Simulation summary

- Ga2AlN2P (P3m1): GGA-PBEsol elastic Debye temperature θD 534.9 K